DFT results

* the reactant complex of the gas-phase protolysis InCl3 + CH3C(O)OH → In(CH3C(O)O)Cl2 + HCl, singlet: ωB97M-V//ωB97X-D3(BJ) (remark: not checked against measurements) enthalpy at 298 K relative to the separated reactants -108.9 kJ/mol
* precursor complex for the gas-phase MoOCl4 + SiHCl → MoO(SiHCl2)Cl3 insertion, calculated as a singlet: PW6B95-D3(BJ)//ωB97X-D3(BJ) (remark: not checked against measurements) enthalpy at 298 K relative to the separated reactants -92.9 kJ/mol
* reactant complex of the gas-phase reaction HfCpCl3 + Si(OH)3(Si(OH)3) → Hf(Si(OH)3)Cl3 + Si(OH)3(cyclo[CHCHCHCHCH]), singlet; second reactant: a molecular model of an oxygen vacancy, which is an Si-Si bond; surface modeled: silica: PBE0-D3(BJ)//ωB97X-D3(BJ) (remark: not checked against measurements) enthalpy at 298 K relative to the separated reactants -94.5 kJ/mol
* intermediate of the gas-phase ligand exchange Ir(acac)(cod) + AlI3 → Ir(cod)I + Al(acac)I2, singlet, with both the old and the new bonds; acac: acetylacetonate, cod: 1,5-cyclooctadiene: PBE0-D3(BJ)//ωB97X-D3(BJ) (remark: not checked against measurements) enthalpy at 298 K relative to the separated reactants -139.2 kJ/mol
* reactant adduct in the vapor-phase ligand-exchange step ReF6 + Zn(C2H5)2 → Re(C2H5)F5 + Zn(C2H5)F, spin doublet: r2SCAN-D4//ωB97X-D3(BJ) (remark: not checked against measurements; strong spin-orbit coupling is left out) enthalpy at 298 K relative to the separated reactants -25.3 kJ/mol
* reactant adduct in the vapor-phase ligand-exchange step AlH(CH3)2 + TiCl4 → AlH(CH3)Cl + Ti(CH3)Cl3, calculated as a singlet: PBE0-D3(BJ)//ωB97X-D3(BJ) (remark: not checked against measurements) enthalpy at 298 K relative to the separated reactants -88.5 kJ/mol
* product complex (PC) for the ligand exchange TiHF3(g) + AlH3(g) → TiH2F2(g) + AlH2F(g), calculated as a singlet: PW6B95-D3(BJ)//ωB97X-D3(BJ) (remark: not checked against measurements) enthalpy at 298 K relative to the separated reactants -105.7 kJ/mol
* the product complex of the gas-phase protolysis Al(CH3CH(CH3)O)(CH3)2 + CH3C(O)OH → Al(CH3C(O)O)(CH3)2 + CH3CH(CH3)OH, singlet: ωB97M-V//ωB97X-D3(BJ) (remark: not checked against measurements) enthalpy at 298 K relative to the separated reactants -155.1 kJ/mol
* the reactant complex of the gas-phase abstraction Cu(Me-amd) + CH3 → Cu(CH3NC(CH3)NCH2) + CH4, doublet; Me-amd: N,N'-dimethylacetamidinate: ωB97M-V//ωB97X-D3(BJ) (remark: not checked against measurements) enthalpy at 298 K relative to the separated reactants -156.6 kJ/mol
* product complex (PC) for the ligand exchange GaH2(C2H5)(g) + BH3(g) → GaH3(g) + BH2CH2CH3(g), calculated as a singlet: PBE0-D3(BJ)//ωB97X-D3(BJ) (remark: not checked against measurements) enthalpy at 298 K relative to the separated reactants -161.5 kJ/mol
* the reactant complex of the gas-phase ligand exchange Ir(EtCp)(CO)2 + Al(CH3)3 → Ir(CH3)(CO)2 + Al(EtCp)(CH3)2, singlet: PW6B95-D3(BJ)//ωB97X-D3(BJ) (remark: not checked against measurements) enthalpy at 298 K relative to the separated reactants -68.1 kJ/mol
* post-reaction adduct of Co(acetylacetonate)2 + BCl3 → Co(acetylacetonate)Cl + BCl2OC(CH3)(CHC(CH3)(O)) in the gas phase, quartet; acac: acetylacetonate: PBE0-D3(BJ)//ωB97X-D3(BJ) (remark: not checked against measurements) enthalpy at 298 K relative to the separated reactants -147.3 kJ/mol